Computed values

cubic NiSc in Pm-3m, No. 221, (001) plane strained biaxially by +1.5% / DFT-r2SCAN / average vF 6.364 10⁵ m/s / E_strained − E_unstrained 3.679 meV atom⁻¹ / direction-averaged in-plane stress σip (positive for tension) 2.432 GPa
GeSi9 in R3m / GFN1-xTB (tight binding) / CBM effective mass 0.33 m₀